- ordered W0.5Mo0.5Si2 [#12]: RPBE (remark: doubtful: the average over energy may be far from the value at the Fermi level itself, and can even change the other way) DOS within ~0.2 eV of EF 0.083 states/eV per atom
- NbTiN2 [#123], +0.8% uniaxial deformation along [001]: SCAN average volume per atom 10.2 Å³/atom
- RhCuAl4 [Cmmm], at 10 GPa: r2SCAN average volume per atom 15.2 Å³/atom
- Ni3PtSi4 [#36], -0.8% uniaxial deformation along [010]: PET-OMAD-S (machine-learned potential) average volume per atom 12.6 Å³/atom